{"compound": "Mg2AgCuAs2", "space_group": "P-4m2", "system": "Ge substituting for As, 1 in 8", "method": "GGA-PBE", "lattice parameter along the a axis [Å]": 4.060, "c-axis lattice parameter [Å]": 6.631, "average bond length at the dopant site (9 nearest neighbors) [Å]": 2.757, "volume change per atom [%]": -0.006}
{"compound": "ScCuSi", "system": "thin (10-10)-oriented layer, about 11 Å thick (on the ordered crystal's own axes), with Li for the outermost Sc", "method": "GGA-PBE", "density of states N(E) averaged over approximately EF ± 0.2 eV [states/eV per atom]": 0.475}
{"compound": "cubic Li2MgSi", "space_group": "P-43m", "system": "Pt-for-Li substitution (Pt_Li) (site 1 of 3), 1 in 16", "method": "WC", "remark": "doubtful: it includes the strain energy of another functional's geometry", "substitutional energy [eV]": -0.9}
{"compound": "CuAl", "space_group": "P4/mmm", "system": "(110) surface, 6.2 Å film", "method": "GGA-PBE", "surface energy γ [J m-2]": 1.1}
{"compound": "monoclinic Na2Ag3Cl5", "space_group": "C2/m", "system": "(010) face, 5.9 Å film", "method": "HSEsol", "electron affinity [eV]": 2.9}
{"compound": "monoclinic PbSiGe2", "space_group": "Cm", "method": "GGA-PBE", "E_form [eV per atom]": 0.2}
{"compound": "hexagonal MoTaS4", "space_group": "P-6m2", "system": "neutral S-site vacancy (V_S) (next to 3 Ta), 24-atom cell", "method": "DFT-LDA", "density of states N(E) averaged over approximately EF ± 0.4 eV [states/eV per atom]": 0.242}
{"compound": "In2PSb", "space_group": "P3m1", "system": "(11-20) surface, 4.4 Å film", "method": "GGA-PBE", "theoretical smallest direct gap [eV]": 1.645}
{"compound": "rock-salt SiC", "space_group": "Fm-3m", "system": "(001) face, 4.1 Å film", "method": "r²SCAN", "density of states N(E) averaged over approximately EF ± 0.2 eV [states/eV per atom]": 0.450}
{"compound": "monoclinic ordered Ge0.5Si0.5O2", "space_group": "P2_1/c", "system": "(001) face, 4.7 Å film", "method": "PBE0@PBE", "IP [eV]": 10.0}
{"compound": "monoclinic Bi3SbS2Te4", "space_group": "Cm", "system": "(010) face, 4.2 Å film", "method": "BLYP", "remark": "doubtful: it includes the strain energy of another functional's geometry", "surface energy γ [J m-2]": 0.1}
{"compound": "trigonal AlBN2", "space_group": "P3m1", "system": "(11-20) face, 8.6 Å film", "method": "r²SCAN", "IP [eV]": 5.3}
{"compound": "W", "system": "(110) face, 4.5 Å film", "method": "WC", "remark": "doubtful: it includes the strain energy of another functional's geometry", "surface energy γ [J m-2]": 3.4, "experiment": "W (Im-3m): mean surface energy = 2.8 J/m² (crystal-vapor)"}
{"compound": "monoclinic ordered In0.5Al0.5Se", "space_group": "Cm", "method": "PBE+D3(BJ)", "frequency of the highest optical mode at Γ in the computed cell [cm^-1]": 387.8}
{"compound": "monoclinic ordered Sb2Se1.5Te1.5", "space_group": "C2/m", "system": "(010) face, 6.2 Å film", "method": "PBE+D3(BJ)", "remark": "doubtful: it includes the strain energy of another functional's geometry", "surface energy γ [J m-2]": 0.7}
{"compound": "IrPtGeSi", "space_group": "P21/m", "method": "GGA-PBE", "E_form [eV per atom]": -0.6}
{"compound": "rhombohedral Sr2NF", "space_group": "R-3m", "method": "GGA-PBE", "K0 [GPa]": 54}
{"compound": "trigonal ZnSiN2", "space_group": "P3m1", "system": "(11-20) face, 10.7 Å film", "method": "HSE06@PBE", "theoretical bandgap energy [eV]": 2.4}
{"compound": "hexagonal TaW2N3", "space_group": "P-6m2", "system": "(11-20) face, 5.8 Å film", "method": "rev-vdW-DF2", "vacuum work function [eV]": 4.8}
{"compound": "tetragonal TiBrCl", "space_group": "P4/nmm", "system": "(100) face, 4.6 Å film", "method": "GGA-PBEsol", "remark": "doubtful: the gap is so narrow that the bands may be crossed or inverted", "theoretical bandgap energy [eV]": 0.1}
{"compound": "monoclinic ordered GeS0.25Se1.75", "space_group": "C2", "system": "neutral S-on-Se antisite (S_Se) (site 3 of 4), 36-atom cell, from the pure elements", "method": "GGA-PBEsol", "remark": "doubtful: it includes the strain energy of another functional's geometry", "energy of formation [eV]": -0.1}
{"compound": "CaC2-type BaO2", "system": "Ca-for-Ba substitution (Ca_Ba), 1 in 8", "method": "GGA-PBEsol", "substitutional energy [eV]": 0.3}
{"compound": "trigonal ordered Hg0.5Zn0.5Se0.5Te0.5", "space_group": "P3m1", "system": "(11-20) face, 4.3 Å film", "method": "r2SCAN+D4", "IP [eV]": 5.8}
{"compound": "alpha-GeSe", "space_group": "Pnma", "method": "PBE0@PBE", "theoretical bandgap energy [eV]": 1.7, "experiment": "band gap = 1.16 eV (orthorhombic)"}
{"compound": "pyrochroite H2MnO2", "space_group": "P-3m1", "system": "atomically thin sheet, 1 layer", "method": "HSE", "remark": "not the ground state", "IP [eV]": 3.4}
{"compound": "monoclinic GaAlO3", "space_group": "C2/m", "system": "(100) face, 11.7 Å film", "method": "GGA-PBEsol", "electron affinity [eV]": 3.7}
{"compound": "Zr", "space_group": "Fm-3m", "system": "(001) surface, 9.1 Å film", "method": "r²SCAN", "theoretical bandgap energy [eV]": 0.0, "experiment": "bulk Zr (phase not stated): band gap = 0 eV (a metal, no gap)"}
{"compound": "Fe2Co4Ni", "system": "thin (100)-oriented layer, about 10 Å thick (on the ordered crystal's own axes)", "method": "r²SCAN", "vacuum work function [eV]": 4.6}
{"compound": "orthorhombic ordered Sn0.125Ge0.875", "space_group": "Pmm2", "system": "neutral Sn-site vacancy (V_Sn), 32-atom cell", "method": "GGA-PBE", "mean outward relaxation of the nearest neighbours around the defect [Å]": -0.427, "maximum displacement of a host atom from its unrelaxed position [Å]": 0.579}
{"compound": "WMoN2", "space_group": "P63/mmc", "system": "(11-20) surface, 4.3 Å film", "method": "GGA-PBE", "surface energy γ [J m-2]": 2.4}
{"compound": "WO2", "space_group": "R3m", "system": "sheet, 2 layers", "method": "PBE+D3(BJ)", "theoretical bandgap energy [eV]": 1.2}
{"compound": "rhombohedral CsBiF6", "space_group": "R-3", "system": "(11-20) face, 12.4 Å film", "method": "PBE+D3(BJ)", "IP [eV]": 9.5}